Computed values

Pd2AgSn2 (space group P-3m1); PET-OMat-S (machine-learned potential); minimum optical phonon frequency ω_min at the Γ point (imaginary modes negative): 67.97 cm^-1
monoclinic NiTi, under uniaxial strain of +1% in the [100] direction; DFT-r2SCAN; minimum optical phonon frequency ω_min at the Γ point (imaginary modes negative): 153.3 cm^-1